DFT-HSE06 predicts that the F–F complex (Fᵢ–F(O)) in m-zirconia (charge -1, spin 1/2, on the O site with 3 Zr at a mean 2.09 Å, about C1 symmetry, nucleus: O with 4 Zr at 2.17 to 2.30 Å, 2.19 Å from the atom with the most spin) has an isotropic ¹⁷O hyperfine coupling a of 2.26 MHz, an axial ¹⁷O hyperfine coupling b (A∥ = a + 2b) of -4.06 MHz, a quadrupole coupling eQVzz/h of ¹⁷O of -0.27 MHz, a field-gradient asymmetry η of 0.87, a net spin on the atom (in its Voronoi cell) of 0.049 electrons and a net p spin on the atom (in its PAW sphere) of 0.008 electrons.
r2SCAN on HSE06 geometries predicts that the Y–Ga complex (Y(Al)–Ga(Al)) in corundum (alumina) (charge -1, spin 1/2, about C1 symmetry, nucleus: O with 2 Al at 1.70 to 1.78 Å and 1 Y at 2.03 Å, 2.39 Å from the atom with the most spin) (remark: this charge is never the stable one; in a test radical the isotropic part was over 25% off the all-electron value) has an isotropic ¹⁷O hyperfine coupling a of -80.5 MHz and an axial ¹⁷O hyperfine coupling b (A∥ = a + 2b) of -13.5 MHz.